Crystal, Case, Method, Remark, Result
4H-SiC(11-20) passivated with hydrogen except at the sites involved, "reaction SiCl2(g) + CH3* → CH2(SiHCl2)* (insertion in a surface bond) at a surface Si atom, H on an adjacent C atom, 1.07 nm² surface cell", rev-vdW-DF2//r2SCAN+rVV10, not checked against measurements; a higher saddle may lie on the way, activation energy from the adsorbed state 2.13 eV; transition-state energy relative to the separated reactants 1.46 eV; reverse activation energy 3.05 eV; effective activation barrier E_eff (maximum height of any state above any preceding state) 2.13 eV
clean α-Al2O3(0001), "Cl atom (in Cl5W; bonded to W, and to Al of the surface; Cl-W 2.53 Å, Cl-surface Al 2.29 Å) of reacted WCl6 (split into Cl5OW (with O from the slab, on Al) and Cl (on Al)), 0.73 nm⁻² coverage", HSE06 ΔSCF on r2SCAN+rVV10 geometries, "its lab check passed, but had no case like this; other products may be lower", "Cl 2p3/2 BE (vs. E_vac of the adsorbate-free surface, one-point calibration to experiment) 204.84 eV"
unpassivated germanium (100) in the p(2×2) tilted-dimer structure, "C atom (bonded to H, 2 C and Zr; one of 5 alike) of intact adsorbed ZrCp(NMe2)3, 0.78 nm⁻² coverage", r2SCAN ΔSCF on r2SCAN+rVV10 geometries, not checked against measurements, "initial-state part of the C 1s shift (relative to C bonded to H, 2 C and Zr in gaseous ZrCp(NMe2)3) 2.34 eV"
"SiH(NMe2)3 adsorbed on Si0.5Ge0.5(100), with OH on each dimer's Si and H on its Ge, on alternate sides of the row", "adsorbed as the whole molecule, 0.82 per square nanometre", r2SCAN+rVV10, not checked against measurements; one random arrangement of the alloy, E_ads (negative for stable adsorption) -0.85 eV